Computed values

Task: estimate the PET-OMat-S (machine-learned potential) result for a neutral selenium-site vacancy (site 3 of 3) in ordered TaWS2.5Se1.5 (Cm, monoclinic) (24-atom supercell, referenced to the pure elements) (remark: doubtful: it includes the strain energy of another functional's geometry).
Answer: formation energy 2.51 eV